First-principles data

Calculations on monoclinic cadmium zinc sulfide (Cd6ZnS7) (Cm, monoclinic) ([100]–[010] shear strain: +3.38%) with DFT-PBEsol yield a computed band gap of 1.04 eV. Calculations on rhombohedral ZrZn2GeO6 (R3, rhombohedral) with rigid-ion Morse (force field) yield a C44 of 110.7 GPa. With PET-OMat-S (machine-learned potential), we obtain for Ir2B3C (Pmn21) (remark: without LO-TO splitting) an ω_max(Γ) of 1019 cm-1. With DFT-PBEsol, we obtain for trigonal ordered Mg0.5Hg0.5O (P3m1, trigonal) a volumetric mass density of 7.407 g/cm^3, a mean nearest-neighbour distance of 2.029 angstrom, a unit cell dimension a of 3.373 angstrom, a length of lattice vector c of 5.844 angstrom and a ⟨d⟩ from the Hg site to its 4 NNs of 2.247 angstrom.